Calculated properties

LAK on r²SCAN geometries run on a-GaZnO (Ga:Zn = 2:1), H atom (neighbours Ga at 1.65 Å (which has 4 O), Zn at 1.68 Å (3 O); nearest O at 2.63 and 2.65 Å) at an O vacancy holding two H (charge +2; as one H on metal and a hydroxyl; the missing O was bonded to 2 Ga and 1 Zn; nearest metals Zn at 1.7 Å, Ga at 1.8 Å, Ga at 3.1 Å, Ga at 3.3 Å and Ga at 3.3 Å) (remark: such values missed their lab check, which had only other elements; a learned potential made the glass; includes a lasting rearrangement of the glass) finished: C_Q(²H) = 0.085 MHz, electric field gradient asymmetry parameter = 0.28
LAK on r²SCAN geometries run on amorphous oxide with a metal composition of In:Ga:Zn = 3:2:1, H atom (neighbours Zn at 1.77 Å (which has 4 O), In at 1.85 Å (5 O); nearest O at 2.52 and 2.54 Å) at interstitial H (charge -1; as H on metal; nearest metals Zn at 1.8 Å, In at 1.8 Å, In at 2.7 Å, Zn at 3.3 Å and Zn at 3.3 Å) (remark: such values missed their lab check, which had only other elements; a learned potential made the glass; usually not the lowest form at this charge) finished: C_Q(²H) = 0.059 MHz, electric field gradient asymmetry parameter = 0.32
HSE06 on r²SCAN geometries run on a-GaZnO (Ga:Zn = 1:1), H atom (neighbours Zn at 1.63 Å (which has 3 O), Zn at 1.74 Å (3 O); nearest O at 2.55 and 2.71 Å) at an O vacancy holding one H (charge -1; as H on metal; the missing O was bonded to 1 Ga and 3 Zn; nearest metals Zn at 1.7 Å, Zn at 1.9 Å, Ga at 2.2 Å, Zn at 2.6 Å and Ga at 3.2 Å) (remark: such values missed their lab check, which had only other elements; a learned potential made the glass; metals trap two of the electrons) finished: C_Q(²H) = 0.078 MHz, electric field gradient asymmetry parameter = 0.16
LAK on r²SCAN geometries run on amorphous In2O3 (a-In2O3), H atom (of a hydroxyl; nearest O at 0.967 and 2.27 Å; its O has In at 2.23 Å (which has 7 O), In at 2.24 Å (6 O), In at 2.52 Å (5 O)) at interstitial H (charge -1; as a hydroxyl; nearest metals In at 2.5 Å, In at 2.7 Å, In at 2.9 Å, In at 2.9 Å and In at 3.1 Å) (remark: such values missed their lab check, which had only other elements; a learned potential made the glass; the structure isn't a minimum in HSE06; it may ionize in a larger cell; metals trap two of the electrons, and in HSE06 such forms are almost never as stable as charge +1) finished: C_Q(²H) = 0.304 MHz, electric field gradient asymmetry parameter = 0.02
LAK on r²SCAN geometries run on amorphous oxide with a metal composition of In:Ga:Zn = 2:3:1, H atom (neighbours Ga at 1.60 Å (which has 4 O), In at 2.20 Å (4 O); nearest O at 2.34 and 2.46 Å) at an O vacancy holding one H (charge -1; as H on metal; the missing O was bonded to 3 In and 1 Ga; nearest metals Ga at 2.0 Å, In at 2.3 Å, In at 2.3 Å, In at 2.4 Å and Ga at 2.8 Å) (remark: such values missed their lab check, which had only other elements; a learned potential made the glass; it may ionize in a larger cell; metals trap two of the electrons, and in HSE06 such forms are almost never as stable as charge +1; includes a lasting rearrangement of the glass) finished: C_Q(²H) = 0.063 MHz, electric field gradient asymmetry parameter = 0.33
LAK on r²SCAN geometries run on amorphous oxide with a metal composition of In:Ga:Zn = 1:1:4, H atom (neighbours In at 1.85 Å (which has 5 O), Zn at 1.87 Å (3 O); nearest O at 2.56 and 2.57 Å) at an O vacancy holding one H (charge -1; as H on metal; the missing O was bonded to 1 In and 2 Zn; nearest metals Zn at 1.6 Å, Zn at 1.8 Å, In at 1.8 Å, Zn at 2.8 Å and In at 2.9 Å) (remark: such values missed their lab check, which had only other elements; a learned potential made the glass; metals trap two of the electrons, and in HSE06 such forms are almost never as stable as charge +1) finished: C_Q(²H) = 0.038 MHz, electric field gradient asymmetry parameter = 0.65
LAK on r²SCAN geometries run on amorphous In-Zn oxide (In:Zn = 1:5), H atom (neighbours Zn at 1.70 Å (which has 3 O), In at 2.08 Å (5 O); nearest O at 2.86 and 2.87 Å) at an O vacancy holding one H (charge -1; as H on metal; the missing O was bonded to 2 In and 2 Zn; nearest metals Zn at 1.8 Å, In at 2.3 Å, In at 2.4 Å, Zn at 2.7 Å and Zn at 3.6 Å) (remark: such values missed their lab check, which had only other elements; a learned potential made the glass; it may ionize in a larger cell; metals trap two of the electrons, and in HSE06 such forms are almost never as stable as charge +1) finished: C_Q(²H) = 0.053 MHz, electric field gradient asymmetry parameter = 0.19
HSE06 on r²SCAN geometries run on amorphous Ga2O3 (a-Ga2O3), H atom (neighbours Ga at 1.59 Å (which has 4 O), Ga at 2.01 Å (4 O); nearest O at 2.35 and 2.37 Å) at an O vacancy holding one H (charge -1; as H on metal; the missing O was bonded to 3 Ga; nearest metals Ga at 1.5 Å, Ga at 1.7 Å, Ga at 2.0 Å, Ga at 3.1 Å and Ga at 3.3 Å) (remark: such values missed their lab check, which had only other elements; a learned potential made the glass; metals trap two of the electrons) finished: C_Q(²H) = 0.058 MHz, electric field gradient asymmetry parameter = 0.48
HSE06 on r²SCAN geometries run on amorphous oxide with a metal composition of In:Ga:Zn = 1:2:1, H atom (neighbours Ga at 1.63 Å (which has 4 O), Ga at 1.77 Å (4 O); nearest O at 2.44 and 2.53 Å) at interstitial H (charge -1; as H on metal; nearest metals Ga at 1.6 Å, Ga at 1.8 Å, Ga at 2.8 Å, In at 3.0 Å and Ga at 3.2 Å) (remark: such values missed their lab check, which had only other elements; a learned potential made the glass; usually not the lowest form at this charge) finished: C_Q(²H) = 0.105 MHz, electric field gradient asymmetry parameter = 0.04
HSE06 on r²SCAN geometries run on a-InGaO (In:Ga = 1:2), H atom (neighbours Ga at 1.55 Å (which has 3 O); nearest O at 2.43 and 2.52 Å) at an O vacancy holding one H (charge -1; as H on metal; the missing O was bonded to 2 In and 1 Ga; nearest metals In at 1.9 Å, In at 1.9 Å, Ga at 1.9 Å, In at 3.3 Å and Ga at 3.5 Å) (remark: such values missed their lab check, which had only other elements; a learned potential made the glass; metals trap two of the electrons, and in HSE06 such forms are almost never as stable as charge +1) finished: C_Q(²H) = 0.078 MHz, electric field gradient asymmetry parameter = 0.04
r2SCAN run on a-InGaO (In:Ga = 2:1), H atom (neighbours In at 1.94 Å (which has 5 O), In at 1.97 Å (5 O); nearest O at 2.60 and 2.70 Å) at an O vacancy holding two H (charge +2; as one H on metal and a hydroxyl; the missing O was bonded to 4 In; nearest metals In at 2.1 Å, In at 2.2 Å, In at 2.5 Å, In at 2.6 Å and Ga at 3.6 Å) (remark: such values missed their lab check, which had only other elements; a learned potential made the glass) finished: C_Q(²H) = -0.031 MHz, electric field gradient asymmetry parameter = 0.86
LAK on r²SCAN geometries run on amorphous Ga-Zn oxide (Ga:Zn = 1:5), H atom (neighbours Zn at 1.65 Å (which has 3 O), Zn at 1.70 Å (3 O), Zn at 2.09 Å (2 O); nearest O at 2.63 and 2.64 Å) at an O vacancy holding one H (charge -1; as H on metal; the missing O was bonded to 4 Zn; nearest metals Zn at 1.6 Å, Zn at 1.8 Å, Zn at 2.1 Å, Zn at 2.3 Å and Zn at 3.1 Å) (remark: such values missed their lab check, which had only other elements; a learned potential made the glass; it may ionize in a larger cell; metals trap two of the electrons, and in HSE06 such forms are almost never as stable as charge +1) finished: C_Q(²H) = 0.051 MHz, electric field gradient asymmetry parameter = 0.88
HSE06 on r²SCAN geometries run on amorphous In-Zn oxide (In:Zn = 1:1), H atom (neighbours Zn at 1.58 Å (which has 3 O), Zn at 1.88 Å (2 O); nearest O at 2.79 and 2.97 Å) at an O vacancy holding one H (charge -1; as H on metal; the missing O was bonded to 1 In and 2 Zn; nearest metals Zn at 1.8 Å, In at 2.4 Å, Zn at 2.4 Å, In at 3.4 Å and Zn at 3.7 Å) (remark: such values missed their lab check, which had only other elements; a learned potential made the glass; it may ionize in a larger cell; metals trap two of the electrons, and in HSE06 such forms are almost never as stable as charge +1) finished: C_Q(²H) = 0.057 MHz, electric field gradient asymmetry parameter = 0.55
LAK on r²SCAN geometries run on amorphous oxide with a metal composition of In:Ga:Zn = 5:1:6, H atom (of a hydroxyl; nearest O at 0.974 and 2.11 Å; its O has Zn at 2.01 Å (which has 4 O), Zn at 2.08 Å (4 O), Zn at 2.14 Å (5 O)) at interstitial H (charge +1; as a hydroxyl; nearest metals Zn at 2.5 Å, Zn at 2.5 Å, Zn at 2.5 Å, Zn at 2.6 Å and Zn at 2.8 Å) (remark: such values missed their lab check, which had only other elements; a learned potential made the glass; includes a lasting rearrangement of the glass) finished: C_Q(²H) = 0.273 MHz, electric field gradient asymmetry parameter = 0.01
r2SCAN run on amorphous oxide with a metal composition of In:Ga:Zn = 2:1:2, H atom (neighbours Ga at 1.61 Å (which has 3 O), Zn at 1.86 Å (4 O); nearest O at 2.78 and 2.83 Å) at an O vacancy holding one H (charge +1; as H on metal; the missing O was bonded to 2 Ga and 1 Zn; nearest metals Ga at 1.7 Å, Zn at 2.1 Å, Ga at 2.8 Å, Zn at 2.9 Å and In at 3.4 Å) (remark: such values missed their lab check, which had only other elements; a learned potential made the glass; includes a lasting rearrangement of the glass) finished: C_Q(²H) = 0.077 MHz, electric field gradient asymmetry parameter = 0.13
HSE06 on r²SCAN geometries run on a-InZnO (In:Zn = 5:1), H atom (neighbours Zn at 1.73 Å (which has 3 O), In at 2.13 Å (5 O), In at 2.28 Å (4 O); nearest O at 2.69 and 2.83 Å) at an O vacancy holding one H (charge +1; as H on metal; the missing O was bonded to 2 In and 2 Zn; nearest metals Zn at 1.9 Å, In at 2.2 Å, In at 2.3 Å, Zn at 2.7 Å and In at 3.8 Å) (remark: such values missed their lab check, which had only other elements; a learned potential made the glass) finished: C_Q(²H) = 0.033 MHz, electric field gradient asymmetry parameter = 0.63